Simulation summary

1. HgFI (P-4m2): HSE06@PBE theoretical smallest direct gap 1.446 eV
2. Ge2NBr, 2D form: DFT-HSE06 theoretical smallest direct gap 1.614 eV
3. HfGe2SiO8 (No. 65), under uniaxial strain of +2.4% in the [010] direction: DFT-PBE theoretical smallest direct gap 2.352 eV
4. HfZrGe2O8 (No. 21): HSE03 theoretical smallest direct gap 4.553 eV
5. SrCd2As2 (P-3m1), +3% uniaxial strain along [1-100], other dimensions held: r²SCANh theoretical smallest direct gap 1.057 eV
6. InTaCl8 (No. 3), constrained to the LuTaCl8 lattice: DFT-PBEsol theoretical smallest direct gap 2.154 eV
7. AgAl5S8 (No. 216), constrained to the AgAl5Se8 lattice: RPBE theoretical smallest direct gap 0.594 eV
8. MgGeZn2O4 (No. 156), constrained to the MgCdZn2O4 lattice: DFT-HSE06 theoretical smallest direct gap 2.473 eV
9. ordered W0.75Mo0.25O3 (No. 75), under biaxial strain of -1% in the (001) plane: HSE06@PBE theoretical smallest direct gap 2.455 eV
10. In5GaAs6 (No. 115), under an applied pressure of 1.5 GPa: PBEsol0 theoretical smallest direct gap 1.209 eV
11. ordered Sn0.0625Si0.4375Ge0.5 (No. 6): GLLB-SC theoretical smallest direct gap 0.579 eV
12. TiGe (No. 186), constrained to the SnGe lattice: DFT-HSE06 theoretical smallest direct gap 1.212 eV
13. ordered Hf0.25Zr0.75O2 (No. 115): PBE0@PBE theoretical smallest direct gap 6.893 eV
14. CdZnO2 (P3m1), +3% shear strain between [0001] and [1-100]: PBE0 theoretical smallest direct gap 1.957 eV
15. ordered MoSe0.5S1.5 (No. 156), under biaxial strain of +1.6% in the (0001) plane, other dimensions fixed: DFT (LDA) theoretical smallest direct gap 1.159 eV
16. 6H-ZnS (P63mc), -4.5% uniaxial strain along [0001]: HSE06@PBE theoretical smallest direct gap 3.096 eV [measured: unstrained ZnS (6H, P63mc): band gap = 3.84 eV]